Q: What does HSE06 on r2SCAN geometries give for an H atom (neighbours Zn at 1.66 Å (which has 3 O), Ga at 1.71 Å (4 O); nearest O at 2.45 and 2.51 Å) at an O vacancy holding one H (charge -1; as H on metal; the missing O was bonded to 1 In, 1 Ga and 2 Zn; nearest metals Zn at 1.9 Å, Ga at 1.9 Å, In at 2.3 Å, Zn at 2.4 Å and Ga at 3.5 Å) in low-density non-crystalline InGaZnO4 (mass density 5.53 g/cm³) (remark: such values missed their lab check, which had only other elements; a learned potential made the glass; it may ionize in a larger cell; metals trap two of the electrons, and in HSE06 such forms are almost never as stable as charge +1)?
A: The quadrupole coupling C_Q of ²H is 0.093 MHz and the field-gradient asymmetry η is 0.10.